First-principles data

Q: What does r2SCAN-L give for orthorhombic LuAlO$_{3}$?
A: The calculated band gap is 6.3 eV.

Q: What does HSE12s give for a (010)-oriented ScAlO$_{3}$ surface (#11) (8.1 Å slab)?
A: The calculated band gap is 5.0 eV.

Task: estimate the HISS result for a (010)-oriented Hf$_{2}$N$_{2}$O surface (#11) (5.1 Å slab).
Answer: calculated band gap 2.9 eV

Task: estimate the HISS result for a (110) film of MnNi3Ga (about 8 Å thick (on the ordered crystal's own axes), with Au for the outermost Ni).
Answer: calculated band gap 0.0 eV

Task: estimate the HSE06+D3(BJ) result for a sheet of In2Ga2Se5Te (Cm) (1 layer).
Answer: calculated band gap 1.2 eV

Q: What does HISS+SOC give for a sheet of Te2O3F2 (P-1) (1 layer)?
A: The calculated band gap is 5.5 eV.

Q: What does r²SCAN give for a (10$\bar{1}$0)-oriented Sc$_{4}$AgIn$_{2}$Ga surface (#166) (4.2 Å slab)?
A: The calculated band gap is 0.0 eV.

Task: estimate the LDA result for a (110) slab of TiTaMn (around 11 Å in thickness).
Answer: calculated band gap 0.0 eV

Q: What does GW (G0W0 from r2SCAN) give for a (11$\bar{2}$0)-oriented Li$_{2}$TiN$_{2}$ surface (#164) (7.6 Å slab)?
A: The calculated band gap is 2.6 eV.

Task: estimate the B3PW91 result for Rb2MnF5 (P4/mmm) (remark: not the ground state).
Answer: calculated band gap 3.1 eV

Q: What does WC give for a (100)-oriented BeHg$_{3}$S$_{4}$ surface (#121) (14.0 Å slab)?
A: The calculated band gap is 0.6 eV.

Task: estimate the r²SCAN result for a (11$\bar{2}$0)-oriented LiSnBr$_{3}$ surface (#161) (14.4 Å slab).
Answer: calculated band gap 3.0 eV

Q: What does HSE03+SOC give for a (100)-oriented Na$_{3}$Tl$_{2}$Br$_{5}$ surface (#12) (18.9 Å slab)?
A: The calculated band gap is 3.7 eV.

Task: estimate the HSE06 result for Au3Sn3Bi (R-3).
Answer: calculated band gap 0.0 eV

Task: estimate the HSE06 result for a (100) film of Sc4TiAs5 (about 8 Å thick ({310} on the underlying cubic axes), with Lu for the outermost Sc).
Answer: calculated band gap 0.0 eV

Q: What does WC give for Cd$_{4}$MgZn$_{3}$O$_{8}$ (#1)?
A: The calculated band gap is 0.2 eV.